Formula & Space group & System & Method & V/N [Å³/atom] \\
\hline
CdCu$_2$SeSnTe$_3$ & Cm & ε_[010] = -1.5%, uniaxial & MACE-MPA-0 (machine-learned potential) & 29.6 \\